## underdense amorphous InGaZnO₄ of density 5.24 g/cm³, O atom (bonded to 2 In and 1 Zn; 3.39 Å from the defect) at interstitial H (charge +1; as a hydroxyl; nearest metals Zn at 2.6 Å, Zn at 2.6 Å, In at 2.8 Å, In at 2.9 Å and Ga at 3.2 Å)
HSE06 on r²SCAN geometries results
remark: such values missed their lab check; a learned potential made the glass
C_Q (e²qQ/h) of ¹⁷O: 5.54 MHz